First-principles data

a free-standing (110) film of 8 cation layers cut from polar orthorhombic (Pca21) HfO2, polar axis c, with 2 H2O taken up on each face per 36 Å² cell; r2SCAN on r2SCAN+rVV10 geometries (remark: not checked against measurements; sensitive to the arrangement of H); vacuum-level difference ΔE_vac between the two sides (absolute value) 0.01 eV